Ti$_{5}$Si$_{3}$N (space group #193) by r2SCAN => Ti 3d contribution to N(E$_{F}$) in states per eV per Ti atom 0.68, Si 3p contribution to N(E$_{F}$) in states per eV per Si atom 0.077, N 2p contribution to N(E$_{F}$) in states per eV per N atom 0.065
CeMnGe (space group #129) by r2SCAN => Ce 5d contribution to N(E$_{F}$) in states per eV per Ce atom 0.31, Ce 4f contribution to N(E$_{F}$) in states per eV per Ce atom 0.27, Mn 3d contribution to N(E$_{F}$) in states per eV per Mn atom 0.23, Ge 4s contribution to N(E$_{F}$) in states per eV per Ge atom 0.004, Ge 4p contribution to N(E$_{F}$) in states per eV per Ge atom 0.054